Calculations on an In atom (bonded to 6 O at 2.12 to 2.28 Å) in amorphous InGaZnO4 (a-InGaZnO4) (undefected host, quenched structure no. 5) with r²SCAN with semicore states (remark: such values missed their lab check, which had only other elements; a learned potential made the glass) yield a quadrupole coupling C_Q of ¹¹⁵In of 163 MHz. With HSE06-D3(BJ)//r²SCAN+rVV10, we obtain for the reaction Zr(NH3)2* + 4 F* → Zr vacancy + ZrF4(NH3)2(g) at a top Zr atom (originally bonded to 6 F) on β-phase ZrF4(100) (surface area of 1.54 nm² per cell) (remark: not checked against measurements) a desorption energy of the etch product of 3.87 eV. With r²SCAN+rVV10//rev-vdW-DF2, we obtain for CCHCH2CC adsorbed on the Ru (0001) facet (remark: the same calculation in rev-vdW-DF2 missed its lab check) a formation energy (against CH4(g) and H2(g)) of 5.19 eV. With r²SCAN+rVV10//rev-vdW-DF2, we obtain for the Al(N(CH3)2)3Cl surface species on the Al-terminated (110) facet of Al3Ta (remark: the same calculation in rev-vdW-DF2 missed its lab check) a formation energy (against Al(s), CH4(g), NH3(g), HCl(g) and H2(g)) of 1.20 eV. Calculations on dicobalt hexacarbonyl tert-butylacetylene adsorbed on bare Cu(111) (associative (non-dissociative) adsorption at 0.67 nm⁻²) with vdW-DF2 (remark: the same calculation in r2SCAN+rVV10 missed its lab check; partly dissociated, with a bond stretched by over 18%) yield an adsorption energy (negative if bound) of 0.40 eV. With scalar-relativistic ωB97M-V, we obtain for an isolated neutral Se–Bi atom pair (lowest-lying state found, measured from the free-atom dissociation limit) (remark: not checked against measurements; lacks spin-orbit coupling, which matters here) an interaction energy (1.8 Å apart) of 5.679 eV, an interaction energy (2 Å apart) of 0.009 eV and an interaction energy (2.2 Å apart) of -2.189 eV. Calculations on the reaction Sn* + 4 F* + H2(g) → Sn vacancy + SnHF3(g) + HF(g) at a top Sn atom (originally bonded to 5 O and 1 F) on rutile SnO2(110) fluorinated to a coverage of 9.3 F atoms/nm² (surface area of 1.29 nm² per cell) with RPBE//r²SCAN+rVV10 (remark: r2SCAN+rVV10 missed its lab check on which materials etch; sensitive to the slab's thickness) yield an overall reaction energy per atom removed of 2.71 eV. With harmonic transition-state theory on optB88-vdW//rev-vdW-DF2, we obtain for SiHI2* → SiI2* + H* on the Si-terminated NbSi2(10-12) surface (remark: the same calculation in rev-vdW-DF2 missed its lab check on barriers) a log10 of the forward rate constant in s⁻¹ (200 °C) of 10.4, a log10 of the forward rate constant in s⁻¹ (300 °C) of 10.8 and a log10 of the forward rate constant in s⁻¹ (400 °C) of 11.1. With LAK on r²SCAN geometries, we obtain for a Ga atom (neighbours O at 1.82, 1.84 and 1.91 Å; H at 1.62 Å; nearest metal Zn at 3.03 Å; 1.62 Å from the defect) at an O vacancy holding one H (charge 0; as H on metal; the missing O was bonded to 3 Ga; nearest metals Ga at 1.7 Å, Ga at 2.2 Å, Ga at 2.3 Å, Zn at 3.2 Å and Ga at 3.5 Å) in a-Ga-Zn-O (cation ratio Ga:Zn = 5:1) (remark: not checked against measurements; a learned potential made the glass; the isotropic part lacks core polarization; this form is never the stable one in HSE06) an isotropic ⁶⁹Ga hyperfine coupling of 802 MHz, a principal ⁶⁹Ga hyperfine value (smallest in size) of 772 MHz, a principal ⁶⁹Ga hyperfine value (middle in size) of 773 MHz and a principal ⁶⁹Ga hyperfine value (largest in size) of 861 MHz. With PBE0-D3(BJ)/SMD//B3LYP-D4 with no outer waters and a literature proton hydration energy, we obtain for the half-reaction [CoF2(H2O)4]⁺(aq) + e⁻ → [CoF2(H2O)4](aq) (remark: the same calculation in ωB97M-V/SMD missed its lab check; the method's mean absolute error on like measurements is 0.38 V) a standard reduction potential vs SHE of 1.86 V. With HSE06 on r²SCAN geometries, we obtain for an O atom (bonded to 1 Ga and 3 Zn; to 1 Ga and 2 Zn without the defect; 2.58 Å from the defect) at an O vacancy holding two H (charge 0; as two H on metals; the missing O was bonded to 1 In, 1 Ga and 2 Zn; nearest metals In at 1.9 Å, Zn at 2.4 Å, Zn at 2.4 Å, Ga at 2.7 Å and Zn at 3.4 Å) in amorphous In-Ga-Zn oxide (In:Ga:Zn = 1:1:2) (remark: such values missed their lab check; a learned potential made the glass; includes a lasting rearrangement of the glass) a quadrupole coupling C_Q of ¹⁷O of 2.39 MHz. Calculations on CHNH2(a) → CNH2(a) + H(a) on the Mo(110) facet with rev-vdW-DF2 yield a C-H distance in the transition state (breaking bond) of 1.61 Å, a magnitude of the transition state's imaginary frequency (rigid slab) of 873 cm-1, a net Bader charge on the adsorbate in the transition state of -0.85 e and a zero-point correction to the forward barrier of -0.12 eV. With PBE0-D3(BJ)//ωB97X-D3(BJ), we obtain for the gas-phase oxidative addition Mo(CH2CHCH2)Cp(CO) + CH3OH → MoH(CH2CHCH2)(CH3O)Cp(CO) (remark: the same calculation in ωB97M-V missed its lab check on transition metals' reaction enthalpies) a reaction enthalpy at 298 K of -48.0 kJ/mol. Calculations on Al_i in elemental silicon-I (charge +1, Td symmetry, atom: the defect's Al, with 10 Si as neighbours) with HSE06 at r²SCAN's lattice yield a single-atom (Einstein) wavenumber (stiffest axis, with all other atoms held, 64-site cell, one k-point) of 285 cm-1. With LAK on r²SCAN geometries, we obtain for an O atom (bonded to 2 Ga and 2 Zn; 2.83 Å from the defect) at an O vacancy (charge 0; the missing O was bonded to 1 Ga and 3 Zn; nearest metals Ga at 1.6 Å, Zn at 1.8 Å, Zn at 2.5 Å, Zn at 2.7 Å and Ga at 3.6 Å) in amorphous Ga-Zn oxide (Ga:Zn = 1:1) (remark: such values missed their lab check; a learned potential made the glass) a quadrupole coupling C_Q of ¹⁷O of 3.37 MHz. With HISS, we obtain for interstitial H in a non-crystalline In-Ga-Zn mixed oxide (In:Ga:Zn = 2:2:1 by moles of metal) (sample #6, 168 atoms) (remark: a learned potential made the glass; not checked against measurements) a transition level below conduction band (+1/-1, between each charge's most stable site, counting only the hydride at -1) of -0.34 eV and a transition level below conduction band (+1/-1, between each charge's most stable site) of -0.22 eV. Calculations on In2PdCa (Cmcm) (r2SCAN-relaxed structure, a < c < b) with PBEsol + Boltzmann transport with a constant mean free path (remark: the same calculation in r2SCAN missed its lab check; a component's sign depends on the scattering that is assumed) yield an ordinary weak-field Hall coefficient at 295 K (negative if electron-like) (field along a) of -0.827 ×10⁻¹⁰ m³/C, an ordinary weak-field Hall coefficient at 295 K (negative if electron-like) (field along b) of 3.52 ×10⁻¹⁰ m³/C, an ordinary weak-field Hall coefficient at 295 K (negative if electron-like) (field along c) of -0.760 ×10⁻¹⁰ m³/C and an ordinary weak-field Hall coefficient at 295 K (negative if electron-like) (averaged over directions) of 0.646 ×10⁻¹⁰ m³/C. With transition-state theory on ωB97M-V//r²SCAN+rVV10 with a CCSD(T) cluster correction, we obtain for the etch step (*O)2(*S)SiF + HF(g) + H2O(g) → (*O)(*S)SiF2 + *OH + H2O(g) (HF breaking the Si-O back bond, with H2O as the proton's relay; S in place of one of the site's O neighbours) on silanol-terminated alpha-cristobalite SiO2 (101) surface, 4.9 OH nm⁻², all single silanols (surface area of 1.63 nm² per cell) (remark: r2SCAN+rVV10 missed its lab check on barriers; the products lie above the transition state) a log10 of the rate constant of crossing the barrier in s⁻¹ (from the adsorbed state, 25 °C) of -10.2, a log10 of the rate constant of crossing the barrier in s⁻¹ (from the adsorbed state, 250 °C) of -0.9 and a log10 of the rate constant of crossing the barrier in s⁻¹ (from the adsorbed state, 600 °C) of 4.0. Calculations on the gas-phase reaction BH2(iBu) → BH3 + Me2C=CH2 with transition-state theory on PBE0-D3(BJ)//ωB97M-V (remark: not checked against measurements; the saddle lies below the separated products) yield a log10 of the high-pressure rate constant in s⁻¹ (200 °C) of 2.4, a log10 of the high-pressure rate constant in s⁻¹ (300 °C) of 4.9 and a log10 of the high-pressure rate constant in s⁻¹ (400 °C) of 6.7. With CCSD(T)//ωB97X-D3(BJ), we obtain for the electron-induced dipolar dissociation of gaseous ReBr3 into Br⁻ and ReBr2⁺ (remark: not checked against measurements) a thermochemical threshold energy at 0 K of 8.11 eV. With transition-state theory on r²SCAN+rVV10, we obtain for the reaction O-H* + HfCp(NMe2)3 → O-Hf(C5H5)(NMe2)2* + HNMe2 (HfCp(NMe2)3 = (cyclopentadienyl)tris(dimethylamido)hafnium) at a full inhibitor layer of pivalic acid (bound by tBuCOOH + OH* → C5H9O2* + H2O; 3.3 per nm²), less one molecule per cell, on a-HfO2 (6.7 OH/nm²) (1.19 nm² slab cell, gas phase at 10 Pa) (remark: not checked against measurements; one patch of a glass that a learned potential made; with estimated vibrations) a log10 of the net rate per site in s⁻¹, ignoring competing reactions (150 °C) of -21.1, a log10 of the net rate per site in s⁻¹, ignoring competing reactions (250 °C) of -18.4 and a log10 of the net rate per site in s⁻¹, ignoring competing reactions (350 °C) of -16.6. Calculations on the reaction Si-OH + HF → Si-F + H2O of one molecule with one Si-OH bond in non-crystalline SiO2 with 1 mol of OH per 6 mol of Si (simulation cell Si36O75H6) (for a single site chosen for its low-energy transition state, bond length 1.62 Å, the Si under attack bound to 4 O and the departing O to 1 H and 1 Si at 118° to that bond) with PBE0-D3(BJ) on r²SCAN+rVV10 geometries (remark: not checked against measurements; the glass is a bond-switching model) yield an energy of the molecule beside the bond before it reacts (relative to the free gas and the empty glass) of -0.50 eV. With ωB97M-V/SMD//B3LYP-D4 with no outer waters, we obtain for [W(OH)2(H2O)4]2+ (solvent: water) (octahedrally coordinated, triplet spin state) an intrinsic atomic orbital charge on W of 1.81 e, a mean intrinsic atomic orbital charge per water ligand of 0.23 e, a mean intrinsic atomic orbital charge per hydroxide ligand of -0.37 e, an intrinsic atomic orbital charge on the most positive H of 0.458 e and a spin population on W of 1.89. Calculations on one Cl2 molecule on free-standing graphene with a six-atom hole (one ring) whose 6 rim atoms are replaced by O with transition-state theory on RPBE-D3(0) on r²SCAN+rVV10 geometries (remark: not checked against measurements; rough, by a factor of ten or more; no tunnelling) yield a log10 of the rate of crossing the barrier through the sheet in s⁻¹ (per opening, from the gas at 1 bar, 25 °C) of -7.9 and a log10 of the rate of crossing the barrier through the sheet in s⁻¹ (per opening, from the gas at 1 bar, 400 °C) of -0.7. With r²SCAN + spin-orbit coupling, we obtain for NaTl (Fd-3m) (r2SCAN structure) (remark: the lattice has imaginary phonons at 295 K in one or more functionals) a product ρλ of resistivity and mean free path (constant mean free path) of 77.7 ×10⁻¹⁶ Ω m². Calculations on the aqueous conversion of [Pb(C2H3O2)(H2O)3]⁺ (roughly square pyramidal, singlet, ligand bound by 2 carboxyl O) to [Pb(C2H3O2)(H2O)4]⁺ (square pyramidal, singlet, ligand bound by 1 carboxyl O) (balanced by liquid water; ligand, in any protonation state: acetate) with PBE0-D3(BJ)/SMD//B3LYP-D4 with no outer waters (remark: not checked against measurements) yield a standard Gibbs energy change at 25 °C of 13.2 kJ/mol. With PBE0-D3(BJ)//ωB97X-D3(BJ), we obtain for gaseous AlHMe2 (name: hydridodimethylaluminium (DMAH)) (remark: not checked against measurements; the ion is at best metastable) an adiabatic electron affinity of 0.11 eV and an anion vertical detachment energy of 0.76 eV. With r²SCAN, we obtain for Ge-doped tetragonal ZrO2 (P42/nmc) with 6.25% of the cation sites substituted (polar-phase (001) in-plane lattice, ε_∥ = -2%, this phase in its lowest-energy epitaxial orientation, single quasirandom Zr30Ge2O64 supercell) (remark: the same calculation in r2SCAN+rVV10 missed its lab check) an energy relative to the polar Pca21 film of -19.1 meV per formula unit. With transition-state theory on rev-vdW-DF2 with r²SCAN+rVV10's prefactor, we obtain for a single silver adatom on a bare GaN(10-10) surface (remark: the same calculation in r2SCAN+rVV10 missed its lab check on barriers) a rate per path of hopping in the easiest direction (25 °C) of 1.8e+07 s⁻¹, a rate per path of hopping in the easiest direction (100 °C) of 1.9e+08 s⁻¹, a rate per path of hopping in the easiest direction (250 °C) of 2.8e+09 s⁻¹ and a rate per path of hopping in the easiest direction (400 °C) of 1.3e+10 s⁻¹. Calculations on a Zn atom (bonded to 4 O; 3.92 Å from the defect) at an O vacancy holding one H (charge +1; as H on metal; the missing O was bonded to 2 In and 2 Zn; nearest metals Zn at 1.9 Å, In at 2.1 Å, In at 2.9 Å, Zn at 3.1 Å and Ga at 3.1 Å) in amorphous phase of In-Ga-Zn-O with 3:1:2 cation stoichiometry with r²SCAN (remark: such values missed their lab check; a learned potential made the glass) yield a quadrupole coupling C_Q of ⁶⁷Zn of 28.3 MHz and a field-gradient asymmetry η of 0.82. With HSE, we obtain for the H_i–H_i complex in 2H-aluminium nitride (energetically preferred configuration in each charge state) (remark: the pair may not be bound; not checked against measurements) a transition level above valence band (+2/0) of 2.30 eV, a pressure coefficient of the transition level's height above the valence band (+2/0) of -14 meV/GPa and a pressure coefficient of the transition level's depth below the conduction band (+2/0) of 58 meV/GPa. Calculations on the gas-phase ligand-exchange reaction ZrF4 + Zn(C2H5)2 → Zr(C2H5)F3 + Zn(C2H5)F with collision-limit rate theory on CCSD(T)//ωB97X-D3(BJ) (remark: not checked against measurements; no saddle was found, and the real rate may be far lower) yield a log10 of an upper bound on the rate constant in cm³ molecule⁻¹ s⁻¹ (100 °C, high-pressure limit) of -23.7, a log10 of an upper bound on the rate constant in cm³ molecule⁻¹ s⁻¹ (200 °C, high-pressure limit) of -20.5, a log10 of an upper bound on the rate constant in cm³ molecule⁻¹ s⁻¹ (300 °C, high-pressure limit) of -18.3 and a log10 of an upper bound on the rate constant in cm³ molecule⁻¹ s⁻¹ (400 °C, high-pressure limit) of -16.8.